DFT results

| Crystal | Space group | Theory | Average volume per atom [A^3/atom] |
|---|---|---|---|
| Sc4Zr9S24 | Cm | r²SCAN+rVV10 | 22.4 |
| MnO6TeZn | P321, #150 | r²SCAN+U | 10.5 |
| GdIn31O48 | R-3, #148 | DFT-r2SCAN | 13.2 |
| CuLi2Rb3S5TeZn3 | Imm2, #44 | r²SCAN+rVV10 | 22.2 |
| La16Ni8O33 | I-4 | DFT-r2SCAN | 13.3 |
| Rb2Lu2Ti3O10 | Pc | DFT-r2SCAN | 13.1 |
| As2O9Zr2 | Cmcm, #63 | DFT-r2SCAN | 14.2 |
| Fe15Pd44P | P4/m | DFT-r2SCAN | 14.4 |
| Tl2ZnGeTe4 | I-42m | r²SCAN+rVV10 | 30.4 |
| Co3FeSc2 | R-3m, #166 | DFT-r2SCAN | 13.9 |
| As7BiCu24S31Se | Cm, #8 | r²SCANh | 18.4 |
| AuCu2SbSe4 | I-42m, #121 | r²SCAN+rVV10 | 23.6 |